DFT results

We ran detailed balance with unit sticking on rev-vdW-DF2 on MoO2F adsorbed on Mo(111) (remark: this method missed its lab check on binding energies) and found that its base-10 logarithm of the desorption rate constant in s⁻¹ at 200 °C is -50.9, its base-10 logarithm of the desorption rate constant in s⁻¹ at 300 °C is -38.7 and its base-10 logarithm of the desorption rate constant in s⁻¹ at 400 °C is -30.1. When CH3 adsorbed on Si-terminated tetragonal MoSi2(112) is calculated with detailed balance with unit sticking on rev-vdW-DF2 (remark: this method missed its lab check on binding energies), the base-10 logarithm of the desorption rate constant in s⁻¹ at 200 °C is -12.7, the base-10 logarithm of the desorption rate constant in s⁻¹ at 300 °C is -7.7 and the base-10 logarithm of the desorption rate constant in s⁻¹ at 400 °C is -4.2. When CH3CH(CH3)CH2CH(CH3)CH3 adsorbed on Ru(0001) is calculated with detailed balance with unit sticking on rev-vdW-DF2 (remark: this method missed its lab check on binding energies), the base-10 logarithm of the desorption rate constant in s⁻¹ at 200 °C is 8.3, the base-10 logarithm of the desorption rate constant in s⁻¹ at 300 °C is 9.6 and the base-10 logarithm of the desorption rate constant in s⁻¹ at 400 °C is 10.6. We ran detailed balance with unit sticking on RPBE//rev-vdW-DF2 on CH2NH/TiN(100) with mixed N/Ti termination (remark: the same calculation in rev-vdW-DF2 missed its lab check on binding energies) and found that its base-10 logarithm of the desorption rate constant in s⁻¹ at 200 °C is 12.1, its base-10 logarithm of the desorption rate constant in s⁻¹ at 300 °C is 12.7 and its base-10 logarithm of the desorption rate constant in s⁻¹ at 400 °C is 13.2.